DFT results

Within rev-vdW-DF2, the reaction Mo(NH)F2* → MoNF2* + H* on Mo/N-terminated β-Mo2N(001) (remark: the barrier may be too low, as DFT didn't follow the whole path) is found to have a N-H distance in the transition state (breaking bond) of 1.34 Å, a magnitude of the transition state's imaginary frequency (rigid slab) of 1171 cm-1, a net Bader charge on the adsorbate in the transition state of -1.20 e and a zero-point correction to the forward barrier of -0.14 eV.
The point defect Hg<sub>Al</sub> in alpha-Al<sub>2</sub>O<sub>3</sub> (energetically preferred configuration in each charge state) was studied in DFT-r2SCAN (remark: the supercell may bias an open shell's anisotropy; not checked against measurements), where its lowest principal value of the elastic dipole (positive if it expands the crystal) (charge 0) equals 17.0 eV, its middle principal value of the elastic dipole (positive if it expands the crystal) (charge 0) equals 20.4 eV and its highest principal value of the elastic dipole (positive if it expands the crystal) (charge 0) equals 25.4 eV.
Pt(111) with adsorbed CN was studied in rev-vdW-DF2 (remark: this method missed its lab check), where its formation energy (against CH4(g), NH3(g) and H2(g)) equals 2.64 eV.
substitutional N on the O site in amorphous Ga-Zn-O (Ga:Zn = 1:5) (O site, first coordination shell in the undefected structure: 2 Ga (1.80, 1.82 Å) + 1 Zn (1.96 Å)) was studied in DFT-HSE06 (remark: a learned potential made the glass; not checked against measurements, and a related check on crystals missed; a single hole may be bound too weakly; one site in one model; includes a lasting rearrangement of the glass), where its transition level below conduction band (+1/0) equals 1.67 eV and its transition level above valence band (+1/0) equals 0.91 eV.
A free-standing 0.82 nm thick (110) film of cubic RuSi (Pm-3m) (4-layer slab at 300 K, current in the [001] direction, from site projections within atomic spheres) was studied in DFT-r2SCAN, where its share of the ballistic conductance (layer 1 from the top, Ru/Si) equals 33.1 % and its share of the ballistic conductance (layer 2 from the top, Ru/Si) equals 16.9 %.
The reaction SiCl4(g) → SiCl3* + Cl* (dissociative adsorption; SiCl3 goes to the C atom and Cl to the Si atom) at two bonded surface atoms (bare Si and bare C) on otherwise H-saturated 4H-SiC(11-20) (surface supercell of 1.07 nm²) was studied in RPBE//r2SCAN+rVV10 (remark: not checked against measurements), where its adsorption energy before reaction (negative if bound) equals 0.28 eV and its reaction energy (from the separated reactants to the product) equals -0.04 eV.
Within ωB97M-V//ωB97X-D3(BJ), gaseous WCl4(NHMe) (name: tetrachloro(methylamido)tungsten) (remark: not checked against measurements) is found to have an adiabatic electron affinity of 3.07 eV.
Within r2SCAN+rVV10, H<sub>2</sub>O on Si(100)-(2×1) where every dimer carries one OH on one atom and one H on the other, the OH always on the same side of the row (molecular adsorbate, areal density 0.85 nm⁻²) is found to have a deformation energy of the surface of 0.09 eV, a deformation energy of the adsorbate of 0.01 eV, an interaction energy of the deformed adsorbate and surface of -0.80 eV, a nonlocal dispersion term of the adsorption energy of -0.10 eV, a zero-point energy change on adsorption of 0.09 eV and a highest harmonic wavenumber of the adsorbate of 3819 cm-1.
Within DFT-r2SCAN, Cd on In's site at the antiphase boundary on (110) in cubic InP (F-43m) (after in-plane rigid-body translation from the ideal configuration, in the -1 charge state) (remark: not checked against measurements; the reference site may not be converged) is found to have a segregation energy (on the site nearest the fault plane, negative if bound) of 0.155 eV and a segregation energy (on the lowest site near the fault, negative if bound) of -0.075 eV.
an unsupported 8-cation-layer HfO<sub>2</sub> (110) slab cleaved from the monoclinic P21/c phase (each face with 3 O exchanged for NH per 38 Å²) was studied in r2SCAN+rVV10 (remark: not checked against measurements), where its mean bond length of N bound to 4 cations (inside the film) equals 2.12 Å and its mean Bader charge of N bound to 4 cations (inside the film) equals -1.68 e.
gaseous SF5Br⁺ (doublet, cation of: bromopentafluorosulfur) was studied in ωB97X-D3(BJ), where its zero-point energy equals 0.511 eV, its lowest harmonic wavenumber equals 124 cm-1 and its highest harmonic wavenumber equals 1008 cm-1.
the reaction Co(iPr-dad)* → Co(CH3CH(CH3)NCHCNCH(CH3)CH3)* + H* on Co/Si-terminated CoSi(100) (iPr-dad: 1,4-diisopropyl-1,4-diazabutadiene) was studied in RPBE//rev-vdW-DF2 (remark: the program warned about an electronic state), where its activation barrier from the adsorbed reactant equals 0.36 eV.